Compound; Symmetry; Case; Method; Remark; Result
am-Ga₂O₃; -; "Ga atom (neighbours O at 1.84, 1.86 and 1.91 Å; nearest metal Ga at 3.00 Å; 1.6 Å from the defect) with the most spin in its sphere at an O vacancy (charge +1; the missing O was bonded to 3 Ga; nearest metals Ga at 1.6 Å, Ga at 1.9 Å, Ga at 2.3 Å, Ga at 3.0 Å and Ga at 3.7 Å)"; LAK on r2SCAN geometries; "a learned potential made the glass; this form is never the stable one in HSE06"; "N_s↑ − N_s↓ in the atom's PAW sphere 0.108 electrons; p-projected spin density integrated over the atomic PAW sphere 0.117 electrons; net spin of d character in the atom's projector augmented-wave sphere 0.007 electrons"
Ir (iridium); -; substitutional tungsten impurity (W_Ir); r²SCAN; the same calculation in PBEsol missed its lab check; triply degenerate eigenvalue of the elastic dipole tensor (> 0 for dilatation of the crystal) 3.2 eV
adsorbed Ta(CH₃O)₅ + adsorbed H → adsorbed Ta(CH₃O)₄ + adsorbed CH₃OH on Al-terminated Al₃Ta(110); -; -; r2SCAN+rVV10//rev-vdW-DF2; this method puts whole depositions too far uphill; ΔE_r (each adsorbed species calculated separately) 0.73 eV
gaseous YH(OEt)2⁻; -; doublet, anion of: diethoxohydridoyttrium; ωB97X-D3(BJ); -; "stockholder (Hirshfeld) charge on Y 0.12 e; Hirshfeld atomic charge of the terminal H on the Y centre -0.31 e; Hirshfeld charge on each ethoxo ligand -0.40 e; Y Hirshfeld spin population 0.93; Hirshfeld spin on the terminal H bound directly to the central Y 0.02; Hirshfeld spin population on each ethoxo ligand 0.02"
isolated neutral Ga–W diatomic system; -; lowest-lying state found, measured from the free-atom dissociation limit; scalar-relativistic r2SCAN; not checked against measurements; "interatomic potential at 0.8 Å 453.2 eV; interatomic potential at 0.9 Å 273.7 eV"
Ta(CH₃O)₅(NH₃)* on the N-terminated ε-TaN(10-11) surface; -; -; optB88-vdW//rev-vdW-DF2; the same calculation in rev-vdW-DF2 missed its lab check; formation energy (reference states: Ta(s), CH₄(g), H₂O(g), NH₃(g), H₂(g)) -3.77 eV
Mg-doped wurtzite BeO with Mg on 8.33% of cation sites; -; zero stress, one Be₄₄Mg₄O₄₈ special quasirandom structure (SQS); r2SCAN+rVV10; not checked against measurements; "ε_11^S (static, ⊥ c) 6.95; static k value along c at fixed strain 7.97; electronic dielectric constant in the basal plane 2.94; electronic dielectric constant along [0001] 3.00"
organosilicate glass (SiCOH) with two methyl groups to three Si (modelled as Si27C18O45H54); -; reaction Si-O + HBr → Si-Br + H-O of one molecule with one Si-O bond, at one 1.63 Å bond picked for a low transition state, with the attacked Si bonded to 3 O and 1 C, and the leaving O to 2 Si at an angle of 140° to the bond; transition-state theory on r2SCAN+rVV10; "not checked against measurements; the glass is a bond-switching model; may be several orders of magnitude too high; rough, as the saddle's unstable mode wasn't resolved; no tunnelling or back reaction"; "intrinsic rate constant at 25 °C with the molecule in place at the bond (log10 of the value in s⁻¹) -10.0; log₁₀ of the pseudo-first-order rate constant per bond in s⁻¹, in equilibrium with gas at 1 bar and 25 °C -11.0"
gas-phase reaction Ga(NEt2)3 → Ga(NEt2)2 + NEt2; -; -; a collision-limit estimate on PBE0-D3(BJ); not checked against measurements; "upper-bound log10 k(p→∞) at 200 °C, with k in s⁻¹ -11.3; upper-bound log10 k(p→∞) at 300 °C, with k in s⁻¹ -5.7; upper-bound log10 k(p→∞) at 400 °C, with k in s⁻¹ -1.8"
dicobalt hexacarbonyl tert-butylacetylene adsorbed on hydroxylated monoclinic ZrO2(-111), with 4.5 bridging OH per nm²; -; coverage 0.75 per nm², intact; rev-vdW-DF2//r2SCAN+rVV10; "not checked against measurements; at best metastable, as a reacted form is lower in r2SCAN+rVV10"; adsorption energy (negative if bound) -0.91 eV
low quartz (silica); -; copper–boron complex (Cuᵢ–B_Si), charge -1, spin 1/2, about C2 symmetry, nucleus: Cu with 2 O at 2.07 Å and 1 Si at 2.34 Å, part of the defect and with the most spin; PBEsol on HSE06 geometries; "transition-metal guests' couplings missed their lab check; this charge is never the stable one; much of the isotropic part may be the PAW potential's error; the orbital term is left out, and may be large"; A_iso(⁶³Cu) 3349 MHz
gas-phase electron-impact dissociative ionization MoSF₂ + e⁻ → S⁺ + MoF₂ + 2e⁻; -; -; CCSD(T)//ωB97X-D3(BJ); "not checked against measurements; some of this molecule's thresholds have a large triples correction"; thermochemical threshold at 0 K 14.95 eV
Sc at the Σ5 (310)[001] symmetric tilt grain boundary in fcc Cu; -; substituting for Cu, 2.47 solute atoms per nm²; r2SCAN + Landauer transport; "this method missed its lab check on pure metals' clean boundaries; may not be converged"; "change in specific resistance relative to the clean grain boundary 0.149 fΩ m²; areal resistance 0.302 fΩ m²; average electron reflection coefficient 25.7 %; Landauer conductance per unit area 0.8507 ×10¹⁵ S/m²"
MgO (magnesium oxide); -; gold at an interstitial site (Auᵢ), using elemental reference phases for the atomic chemical potentials; HSE06; "a lower state may be missing; not checked against measurements"; ΔE_f(q = -1) with the Fermi energy at the VBM 17.86 eV
polar Pca2₁ phase of Hf₀.₅Zr₀.₅O₂ with 12.5 cat.% Al and 12.5 cat.% Nb; -; zero stress, one Hf₁₂Zr₁₂Al₄Nb₄O₆₄ special quasirandom structure (SQS); r²SCAN; not checked against measurements; one third of the trace of the optical dielectric tensor 4.82
polar orthorhombic (Pca21) HfO2 with In on 6.25% of the cation sites and Ta on 6.25% of the cation sites; -; stress-free, one quasi-random Hf28In2Ta2O64 cell, single domain, axis 1 the long one and 3 along the polarization as counted from fluorite; LDA; not checked against measurements; "C44 94 GPa; C55 97 GPa; C66 138 GPa"
a-In–Ga–Zn–O with cation ratio In:Ga:Zn = 1:3:2; -; "Zn atom (neighbours O at 1.97, 1.97 and 2.07 Å; nearest metal Ga at 2.79 Å; 1.37 Å from the defect) at an O vacancy (charge +1; the missing O was bonded to 1 Ga and 3 Zn; nearest metals Zn at 1.4 Å, Ga at 1.6 Å, Ga at 3.2 Å, Zn at 3.2 Å and Ga at 3.6 Å)"; r²SCAN; "a learned potential made the glass; this form is never the stable one in HSE06"; "N_s↑ − N_s↓ in the atom's PAW sphere 0.075 electrons; p-projected spin density integrated over the atomic PAW sphere 0.065 electrons; net spin of d character in the atom's projector augmented-wave sphere 0.005 electrons"
a free-standing (110) film of 4 cation layers cut from polar orthorhombic (Pca21) HfO2; -; polar axis c, bare; r2SCAN+rVV10; not checked against measurements; "avg. cation Bader charge, cation layer no. 1 from surface, avg. of both faces 2.57 e; avg. cation Bader charge, cation layer no. 2 from surface, avg. of both faces 2.64 e"
reaction CH3NH* → CH3* + NH* on Si/Ti-terminated C54-TiSi2(131) (axes a < b < c); -; -; rev-vdW-DF2; this method missed its lab check; activation barrier relative to the adsorbed reactant 1.22 eV
Cl-terminated Si(111) (one Cl per top-layer Si atom); -; "surface Cl atom (bonded to In of the adsorbate; 2.9 Å above the adsorbate-free surface's top heavy atom) beside reacted InMe3 (split into C2H6ClIn (with Cl from the slab, with no bond to the surface) and CH3 (on Si)), at a coverage of 0.87/nm²"; PBEsol ΔSCF on r2SCAN+rVV10 geometries; "its lab check passed, but had no case like this; other products may be lower"; Cl 2p3/2 binding energy (referenced to the vacuum level of the adsorbate-free surface, calibrated to one measured line) 203.12 eV
a-In–Ga–Zn–O with cation ratio In:Ga:Zn = 1:1:2; -; O atom (bonded to 2 In and 1 Ga at 1.84 to 2.06 Å), undefected host, quenched structure no. 2; r2SCAN with semicore states; "such values missed their lab check; a learned potential made the glass"; electric quadrupole coupling constant C_Q of the O-17 nucleus 6.29 MHz
orthorhombic HfZrO₄ (HZO); Cmmm; erbium-for-hafnium substitution (Er_Hf), using elemental reference phases for the atomic chemical potentials; rev-vdW-DF2 with HSE06 band edges; "the guest's 4f shell is frozen; not checked against measurements"; "formation energy with the Fermi level at midgap 0.90 eV; preferred defect charge q with the electron chemical potential at mid-gap -1 e"
aqueous conversion of [Cd(C3H3N2)(H2O)5]⁺ (octahedral, singlet, ligand bound by 1 ring N) to [Cd(C3H3N2)(H2O)4]⁺ (trigonal bipyramidal, singlet, ligand bound by 1 ring N); -; "balanced by liquid water; ligand, in any protonation state: pyrazole"; PBE0-D3(BJ)/SMD//B3LYP-D4 with no outer waters; not checked against measurements; standard Gibbs free energy change at 25 °C 2.0 kJ/mol
CCHCCHO on Mo(321); -; -; rev-vdW-DF2; -; "adsorbate net charge from Bader charge analysis -2.12 e; work function shift on adsorption at 1 adsorbate per 1.11 nm² -0.08 eV; highest unscaled harmonic adsorbate frequency ω_max 3014 cm⁻¹"
clean W(110); -; "reaction [C5H14NSi]* + Hf(NEtMe)4 → NEtMe* + [C5H14NSi]Hf(NEtMe)3* (Hf(NEtMe)4 = tetrakis(ethylmethylamido)hafnium) at a full inhibitor layer of (dimethylamino)trimethylsilane (bound by SiMe3(NMe2) → SiC5H14N* + ½ H2; 2.0 per nm²), 1.48 nm² surface unit cell"; rev-vdW-DF2//r2SCAN+rVV10; "not checked against measurements; from a constrained structure, not a true saddle"; apparent barrier (transition state vs. separated reactants) 1.97 eV
amorphous In-Zn-O with In:Zn = 2:1; -; "O atom (bonded to 4 In; 2.82 Å from the defect) at interstitial H (charge -1; as a hydroxyl; nearest metals Zn at 2.5 Å, Zn at 2.6 Å, In at 2.6 Å, In at 2.6 Å and In at 2.8 Å)"; HSE06 on r2SCAN geometries; "such values missed their lab check; a learned potential made the glass; it may ionize in a larger cell; metals trap two of the electrons, and in HSE06 such forms are almost never as stable as charge +1; includes a lasting rearrangement of the glass"; electric quadrupole coupling constant C_Q of the O-17 nucleus 1.89 MHz
MoS₂ (monolayer); -; recoil ejection of S from the surface, 1.40 nm² slab at 0 K, outermost S with 3 bonds to substrate Mo, launched at 6.535 eV along the outward normal, single run; r2SCAN molecular dynamics; -; "maximum attractive force on the departing S atom 4.36 eV/Å; S height change z − z_0 at the peak restoring force 0.70 angstrom; emission angle with respect to the normal at the moment the sulfur escapes the surface 0 °; lateral translational energy of S upon detachment from the surface 0.00 eV; slab kinetic energy as the S atom clears the surface 0.18 eV; maximum atomic displacement in the slab as the S atom clears the surface 0.17 angstrom"
gas-phase reaction SiMe3(OEt) + HF → SiMe2F(OEt) + CH4; -; -; r2SCAN-D4//PBE0-D3(BJ); -; reaction enthalpy at 298 K -165.4 kJ/mol
cubic Al₃Sc (scandium trialuminide); Pm-3m; Pᵢ diffusion, PH₃ and H₂ partial pressures of 1 bar each, dilute-solution approximation, compound formation neglected; RPBE + harmonic transition-state theory on rescaled r2SCAN geometries and vibrations; not checked against measurements; "log₁₀ of the permeability Φ (atoms m⁻¹ s⁻¹) at 100 °C -23.4; log₁₀ of the permeability Φ (atoms m⁻¹ s⁻¹) at 400 °C -2.6; log₁₀ of the permeability Φ (atoms m⁻¹ s⁻¹) at 800 °C 7.2"
ZnO (zinc oxide); -; sulfur–silver complex (S_O–Ag_Zn), charge +3, atom: S with 2 O at 1.62 Å, 1 Ag at 2.32 Å and 1 Zn at 2.71 Å, part of the defect; r2SCAN ΔSCF; such values missed their lab check, which had only other elements; "S 2p core-level binding energy shift relative to substitutional S on the O site in charge state 0 5.27 eV; initial-state term of ΔE_B(S 2p) (reference: S on the O site, defect charge 0) 5.27 eV; final-state screening term in ΔE_B(S 2p) relative to S_O(q = 0) 0.00 eV"
orthorhombic Ni₂Si (dinickel silicide); Pnma; tungsten-for-silicon substitution (W_Si); RPBE + defect scattering theory; not checked against measurements; Δρ_0,avg/c in the dilute limit 36.7 μΩ cm per at.%
the gas-phase dissociation SiH3(NiPr2) → SiH3 + NiPr2; -; -; CCSD(T)//ωB97X-D3(BJ); not checked against measurements; bond dissociation energy at 0 K 3.76 eV